Computed values

Task: estimate the r²SCAN result for Fe6CoPt (R-3m).
Answer: interband ε2 at 3 eV 13 and interband ε2 at 5 eV 5.7

Task: estimate the r²SCAN+rVV10 shifted to the HSE06 gap result for C4H6N4O8 (P-1).
Answer: refractive index at 589 nm in a direction 44° from the a axis 1.68, index of refraction at 589 nm for light polarized almost perpendicular to the ac-plane 1.71 and refractive index at 32° from [001] at a wavelength of 589 nm 1.75